First-principles data

thermal ALD of ruthenium on Ru(10-15) with RuCp(CO)2Et as the precursor and O2 as the co-reactant, doses: 10 Pa for 2 s then 100 Pa for 10 s, with 5 s purges / a mean-field microkinetic model on RPBE//rev-vdW-DF2 (worse than guessing on published processes) (remark: this model missed its lab check; every site acts as a step edge in the model; the precursor already loosens a ligand as it lands; the model has no sink for the precursor's carbon, so any that stays limits growth; saturation is unsure, as dense layers rebuild the surface; etching; that may be false, as this functional puts deposition too far uphill; etching may be this functional's error) / net growth per cycle (GPC) of Ru at 300 °C: -190 atoms/nm²